Computed values

Task: estimate the r2SCAN+rVV10 result for a freestanding (001)-oriented monoclinic HfO₂ (P21/c) thin film with a thickness of 6 cation layers (2×1 in-plane supercell, bare slab, 1 Ca replacing Hf plus 1 O vacancy in a 53 Å² cell, dopants in the topmost cation layer) (remark: this method missed its lab check).
Answer: E_seg of Ca from mid-film, negative = favorable -2.742 eV per Ca

Task: estimate the LAK on r2SCAN geometries result for an O atom (bonded to 4 Zn at 1.93 to 1.99 Å) in amorphous In-Zn oxide (In:Zn = 1:5) (defect-free, quenched sample 5) (remark: such values missed their lab check; a learned potential made the glass).
Answer: oxygen-17 quadrupolar coupling C_Q -2.19 MHz

Task: estimate the PBEsol on r2SCAN geometries result for Re impurity in zirconium(III) nitride (ZrN) (Fm3̄m, no. 225) (rich limits from the elemental reference phases or the onset of spontaneous vacancy formation, neglecting secondary compound phases) (remark: not checked against measurements).
Answer: Zr-rich equilibrium activation enthalpy of interstitial diffusion, with its most stable site as the zero of energy 7.08 eV and N-rich equilibrium activation enthalpy of interstitial diffusion, with its most stable site as the zero of energy 10.06 eV

Task: estimate the r2SCAN+rVV10//rev-vdW-DF2 result for HCOO adsorbed on Ir(111) already carrying 7.8 CO adsorbates per square nanometre (slab area 1.03 × 10⁻¹⁴ cm² per cell) (remark: the same calculation in rev-vdW-DF2 missed its lab check on clean surfaces).
Answer: reaction energy to form it from the gases H₂O, CH₄ and H₂ 1.28 eV and change in adsorbate binding energy from the clean surface (positive = weakened, negative = strengthened) 0.15 eV